DFT results

[r²SCAN+rVV10] rhombohedral RbLi2YCl6 (R-3, rhombohedral): E_hull = 34 meV per atom, cohesive energy of the solid = 4.02 eV atom⁻¹, mass per unit volume = 2.34 g/cc
[r2SCAN meta-GGA] tetragonal BaZn2As2: Ba 5p PDOS per atom integrated over occupied states = 6.0, Ba 5p-band center vs. EF (occupied states) = -14.23 eV, Zn 3d PDOS per atom integrated over occupied states = 10, Zn 3d-band center vs. EF (occupied states) = -7.61 eV, As 4s PDOS per atom integrated over occupied states = 1.8, As 4s-band center vs. EF (occupied states) = -10.90 eV
[r2SCAN meta-GGA] orthorhombic DyNiGe2 (Immm, orthorhombic): lightness (L*) = 76, a* value = -2, b* value = 4, chroma C* = 4
[r²SCAN+rVV10] orthorhombic Sr2MgAs2 (Ibam, orthorhombic): Vzz at the Sr nucleus = -4.07 ×10²¹ V/m², Sr quadrupolar asymmetry parameter ηQ = 0.53, Sr quadrupolar coupling constant CQ (absolute value) = 30.0 MHz, position of the highest-frequency peak in the strontium NQR spectrum = 4.89 MHz, Vzz at the Mg nucleus = 0.49 ×10²¹ V/m², Mg quadrupolar asymmetry parameter ηQ = 0.20
[r2SCAN meta-GGA] tetragonal Ba2ZnGa4Si3 (P-4m2, tetragonal): mean Bader atomic volume of barium = 25.2 Å3, mean Bader atomic volume of zinc = 18.6 Å3, mean Bader atomic volume of gallium = 19.4 Å3, mean Bader atomic volume of silicon = 23.0 Å3
[HSE06 hybrid DFT] monoclinic Fe2ScCl8 (Cm, monoclinic): calculated Eg = 1.58 eV
[r2SCAN meta-GGA] monoclinic Ca3Pt3Ga8 (C2/m, monoclinic): calcium 3d density of states at the Fermi energy per eV per calcium atom = 0.27, platinum 5d density of states at the Fermi energy per eV per platinum atom = 0.20, gallium 4s density of states at the Fermi energy per eV per gallium atom = 0.045, gallium 4p density of states at the Fermi energy per eV per gallium atom = 0.30
[r2SCAN meta-GGA] BaNi2Ge (R-3m): imaginary part of the dielectric constant due to interband transitions at 3 eV = 7.3, imaginary part of the dielectric constant due to interband transitions at 5 eV = 5.0
[r2SCAN meta-GGA] monoclinic MoNi2Pt2 (C2/m, monoclinic): average interband contribution to Im(ε) in the 800–2500 nm range = 60
[r²SCAN shifted to the HSE06 gap] monoclinic PbGd2F8 (C2/m, monoclinic): refractive index at 589 nm for light polarized nearly perpendicular to the ab plane = 1.68, refractive index at 589 nm in a direction 10° from the a axis = 1.70, n (E ∥ b, λ = 589 nm) = 1.71
[r²SCAN+U+rVV10] monoclinic V3Cl8 (C2/m, monoclinic): NN V–Cl separation = 2.35 Å
[r2SCAN meta-GGA] rhombohedral Ca3LaRh8 (R3m, rhombohedral): absorption cross section per unit volume of a small sphere in water from 400 to 700 nm = 17 μm²/μm³, absorption cross section per unit volume of a small sphere in water from 700 to 1350 nm = 2.9 μm²/μm³